First-principles data

NiFe5Pt2 (Cmmm) by WC → density of states within about 0.2 eV of the Fermi level 0.848 states/eV per atom, spin polarisation near the Fermi level -59.78 %, largest spin moment on one atom 2.802 μB
B4 Mo1 Ta1 (Pmmm, orthorhombic) by MACE-MPA-0 (machine-learned potential) → volume 9 Å³/atom
NbMn2Al (Fm-3m), spins ferromagnetic by PBE → density of states within about 0.4 eV of the Fermi level 0.745 states/eV per atom, spin polarisation near the Fermi level -78.95 %, largest spin moment on one atom 1.179 μB
C1 Nb2 (P-3m1, trigonal) by LDA → density of states within about 0.2 eV of the Fermi level 0.502 states/eV per atom, mean Fermi velocity 3.018 10⁵ m/s